Computed values

Within a mean-field microkinetic model on r2SCAN+rVV10//rev-vdW-DF2 (worse than guessing on published processes), thermal ALD of NbSi2 on Si-terminated NbSi2(10-12) from Nb(N(CH3)2)5, then SiH2Cl2 (doses: 10 Pa for 2 s then 100 Pa for 10 s, with 5 s purges) (remark: this model missed its lab check; growth from the precursor alone may be false; the model has no sink for the precursor's carbon, so any that stays limits growth; some by-products' volatility is assumed; saturation is unsure, as dense layers rebuild the surface; no growth of NbSi2, with solid Si3N4 favoured; that may be false, as this functional puts deposition too far uphill) is found to have a net Nb growth per cycle (300 °C) of 0.057 atoms/nm² and a net Si growth per cycle (300 °C) of 0.11 atoms/nm².